DFT results

hexagonal GaN, As_N center, charge +1, spin 1/2, about C1 symmetry, nucleus: Ga with 3 N at 1.91 to 1.93 Å and 1 As at 2.31 Å, 2.31 Å from the atom with the most spin by HSE06 (remark: the isotropic part lacks core polarization) -> isotropic hyperfine parameter a(⁶⁹Ga) -65.7 MHz, b(⁶⁹Ga) (axial hf term, A∥ = a + 2b) 15.0 MHz
gaseous Hf(OC6H5)(MeCp)2(CH3) by ωB97X-D3(BJ) -> permanent dipole moment 2.33 D
clean TiN(100), reaction [C5H9O2]* + MoO2Cl2 → Cl* + [C5H9O2]MoO2Cl* at a full inhibitor layer of pivalic acid (bound by tBuCOOH → C5H9O2* + ½ H2; 3.9 per nm²), 1.78 nm² cell, gas at 10 Pa by transition-state theory on rev-vdW-DF2//r²SCAN+rVV10 (remark: not checked against measurements; from a constrained structure, not a true saddle; its electronic state is in doubt; the adsorbed precursor is ionized, so this holds only at about one per cell; the reference layer relaxed to a lower form; with estimated vibrations) -> Arrhenius activation energy for reaction from the adsorbed state (400 °C) 3.65 eV, log k (base 10, k in s⁻¹) for the surface reaction from the adsorbed state at 400 °C -16.8
gas-phase ligand-exchange TS for NbF₅ + SiH₂I₂ → NbF₄I + SiH₂FI, singlet path by ωB97X-D3(BJ) -> imag. freq. (abs. value) 146 cm-1, sum of Hirshfeld atomic charges Σq over the fragment from reactant 1 -0.04 e